Crystal  Case  Method  Remark  Result
beta-gallium(III) oxide  H in an interstitial position, charge +1, Cs symmetry, local vibrational mode: the 2nd highest of 3, a bend or wag of H across its bond to O  HSE06 at r2SCAN's lattice  -  ν_harm 1423 1/cm
β-Si3N4(0001) with 6.0 NH2 and 6.0 NH per nm²  band of the symmetric Si-C stretch of CH3 bonded to Si (mixed with the Si-N stretch of N bonded to two C and Si; one mode per cell) at the reacting site after the step N-H* + SiMe2(NMe2)2 → N-SiMe2(NMe2)* + HNMe2, 1.5 nm² cell  PBEsol  such values missed their lab check in r2SCAN+rVV10; the product may have lower forms  ν̃_harm 671 1/cm
amorphous SiO2 surface carrying 4.1 × 10¹⁴ OH/cm²  band of the Si-H stretch of SiH2 bonded to I and O (2 modes per cell) at the reacting site after the step O-H* + SiH2I2 → O-SiH2I* + HI, cell area 1.5 nm²  PBEsol  such values missed their lab check in r2SCAN+rVV10; one small patch, and a learned potential made the glass; the product may have lower forms  ω_harm (intensity-weighted mean) 2190 1/cm
(0001)-oriented α-Al2O3 with a hydroxylated surface (15.3 bridging OH sites/nm²)  band of the Al-O stretch of OH bonded to two Al (mixed with the bend of OH bonded to two Al; motion of the slab's own bonds; 5 modes per cell) at the reacting site before the step O-H* + O-HfCl3* → (O)2HfCl2* + HCl (earlier: HfCl4 binds at O-H and loses Cl as HCl), cell area 1.4 nm²  r2SCAN+rVV10  such values missed their lab check in r2SCAN+rVV10; less sure, as it couples to atoms that were held  ω_harm (intensity-weighted mean) 697 1/cm; harmonic wavenumber after deuteration (H → D) 683 1/cm
hydroxylated monoclinic HfO2(-111), with 2.3 terminal OH and 2.3 bridging OH per nm²  gain peak (mostly the antisymmetric deformation of CH3 bonded to C) in the infrared difference spectrum (after less before, reacting groups only, field normal to the surface, 20 cm-1 line width) of the step OH* + EtSH → SEt* + H2O, 1.3 nm² cell  r2SCAN+rVV10  such values missed their lab check in r2SCAN+rVV10; the product may have lower forms  ν̃_harm 1469 1/cm
Si(001)-(2×1) slab with the remaining surface sites passivated by hydrogen  gain peak (mostly the symmetric Ge-H stretch of GeH3 bonded to Ge) in the infrared difference spectrum (after less before, reacting groups only, field normal to the surface, 20 cm-1 line width) of the step GeH4(g) → GeH3* + H* (at the two atoms of one dimer (bare Si and bare Ge)), cell area 2.4 nm²  r2SCAN+rVV10  the product may have lower forms  ν̃_harm 2118 1/cm
otherwise H-terminated Ge(110)  band of the twist of SiH2 bonded to Ge and Si (mixed with the rock of SiH3 bonded to Si; one mode per cell) at the reacting site after the step Si2H6(g) → Si2H5* + H* (at two bonded surface atoms (bare Ge and bare Ge)), cell area 1.4 nm²  r2SCAN+rVV10  the product may have lower forms  ν̃_harm 700 1/cm; harmonic wavenumber after deuteration (H → D) 508 1/cm
4H-silicon carbide  C self-interstitial paired with P on the C site, 4H polytype, charge +1, C1 symmetry, local vibrational mode: the highest of 2, mainly a stretch of C-C  PBEsol at r2SCAN's lattice  -  ν_harm 1185 1/cm